First-principles data

Task: estimate the r2SCAN+SOC result for free carriers (electrons) in SrBi2Ta2O9 (SBT) (No. 36).
Answer: Seebeck coefficient at 300 K and a carrier concentration of 1e+18 cm⁻³ -542 μV K⁻¹, Seebeck coefficient at 300 K and a carrier concentration of 1e+19 cm⁻³ -344 μV K⁻¹, Seebeck coefficient at 300 K and a carrier concentration of 1e+20 cm⁻³ -155 μV K⁻¹ and Seebeck coefficient at 300 K and a carrier concentration of 1e+21 cm⁻³ -51 μV K⁻¹

Task: estimate the HSE06+SOC result for free carriers (electrons) in CaP2SrZn (No. 36).
Answer: Seebeck coefficient at 300 K and a carrier concentration of 1e+18 cm⁻³ -506 μV K⁻¹, Seebeck coefficient at 300 K and a carrier concentration of 1e+19 cm⁻³ -308 μV K⁻¹, Seebeck coefficient at 300 K and a carrier concentration of 1e+20 cm⁻³ -116 μV K⁻¹ and Seebeck coefficient at 300 K and a carrier concentration of 1e+21 cm⁻³ -14 μV K⁻¹

Q: What does r2SCAN+SOC give for free carriers (electrons) in InN4PZn2 (No. 31)?
A: The Seebeck coefficient at 300 K and a carrier concentration of 1e+18 cm⁻³ is -324 μV K⁻¹, the Seebeck coefficient at 300 K and a carrier concentration of 1e+19 cm⁻³ is -145 μV K⁻¹ and the Seebeck coefficient at 300 K and a carrier concentration of 1e+20 cm⁻³ is -40 μV K⁻¹.

Task: estimate the r2SCAN+SOC result for free carriers (electrons) in BaLi2Si (No. 59) (remark: The undoped crystal's own electrons and holes change the coefficient by 10 μV/K or more up to 10²⁰ per cm³ at 300 K, up to 10²⁰ at 600 K and up to 10²⁰ at 900 K, and the second set's often at heavier doping and lower temperature too. Those values, of which some even have their sign reversed, hang on the overlap, and on giving electrons and holes the same relaxation time. r2SCAN can close a real gap. HSE06 gives these bands no gap).
Answer: Seebeck coefficient at 300 K and a carrier concentration of 1e+18 cm⁻³ 13 μV K⁻¹, Seebeck coefficient at 300 K and a carrier concentration of 1e+19 cm⁻³ 12 μV K⁻¹, Seebeck coefficient at 300 K and a carrier concentration of 1e+20 cm⁻³ -1 μV K⁻¹ and Seebeck coefficient at 300 K and a carrier concentration of 1e+21 cm⁻³ -21 μV K⁻¹